Task: estimate the r²SCAN+rVV10 result for CsNb2AsSe2 (space group P-6m2).
Answer: shear modulus 43 GPa and Young's modulus 111 GPa

Task: estimate the r²SCAN+U+rVV10 result for Ni(NO3)2 (nickel(II) nitrate) (space group R-3).
Answer: shear modulus 8 GPa and Young's modulus 22 GPa

Q: What does r²SCAN+rVV10 give for beta-magnesium arsenide?
A: The shear modulus is 28 GPa and the Young's modulus is 73 GPa.

Q: What does r²SCAN+U give for B-type neodymium(III) oxide (space group C2/m)?
A: The shear modulus is 54 GPa and the Young's modulus is 142 GPa.

Q: What does DFT-r2SCAN give for VP2O7 (space group I212121)?
A: The shear modulus is 40 GPa and the Young's modulus is 94 GPa.

Task: estimate the r²SCAN+rVV10 result for Tb2CdTe4 (space group Fd-3m).
Answer: shear modulus 14 GPa and Young's modulus 38 GPa

Task: estimate the r²SCAN+rVV10 result for CdAlSbTe (space group Pmn21).
Answer: shear modulus 21 GPa and Young's modulus 56 GPa

Task: estimate the DFT-r2SCAN result for LaBiO4 (space group P21).
Answer: shear modulus 49 GPa and Young's modulus 130 GPa